Simulation summary

r2SCAN+rVV10 predicts that the (110) surface of ZnCl2 [I-42d] has a surface energy per unit area of 0.40 J m⁻².